Task: estimate the r2SCAN+rVV10, without spin-orbit coupling, averaged at 300 K, over all directions result for SrCrF4 (space group I4/mcm, No. 140).
Answer: average hole effective mass 22.60 m0

Q: What does r2SCAN+rVV10, averaged at 300 K give for LiGe2(AsO4)3 (space group R-3c, No. 167)?
A: The average hole effective mass is 2.06 m0.

Q: What does r2SCAN+rVV10, without spin-orbit coupling, averaged at 300 K, over all directions give for Rb2Ge2Se5 (space group I-42m, No. 121)?
A: The average hole effective mass is 1.10 m0.

Q: What does r2SCAN+rVV10, averaged at 300 K give for GeAs2O7 (space group Pnn2, No. 34)?
A: The average hole effective mass is 7.75 m0.

Task: estimate the r2SCAN+rVV10, without spin-orbit coupling, averaged at 300 K, over all directions result for BaSrCdMoO6 (space group P21).
Answer: average hole effective mass 1.68 m0

Q: What does r2SCAN+rVV10, averaged at 300 K give for Al2Ge2TeO10 (space group P4_2/mnm, No. 136)?
A: The average hole effective mass is 1.53 m0.

Task: estimate the r2SCAN, without spin-orbit coupling, averaged at 300 K, over all directions result for Cs3AuI2 (space group P-3m1, No. 164).
Answer: average hole effective mass 3.21 m0

Task: estimate the r2SCAN+rVV10, without spin-orbit coupling, averaged at 300 K, over all directions result for BiTiRuO6 (space group P312).
Answer: average hole effective mass 0.61 m0